Calculated properties

Q: What does DFT-LDA give for antipolar orthorhombic Pbca HfO<sub>2</sub> (clamped to the polar phase's (111) plane at +1% biaxial strain, in its own lowest orientation) (remark: not checked against measurements)?
A: The energy relative to the polar Pca21 film is -14.3 meV per formula unit.